First-principles data

compound	symmetry	system	method	remark	result
hexagonal Nb3Te4	P63/m, hexagonal	substitutional bromine impurity at the tellurium site (6-fold site), site fraction 1/16	PBEsol	-	density of states within about 0.4 eV of the Fermi energy 0.397 states/eV per atom
AlSCl	-	neutral vacant sulfur site in a sheet, supercell of 36 atoms	r2SCAN	doubtful	conduction band minimum below the vacuum level 5.07 eV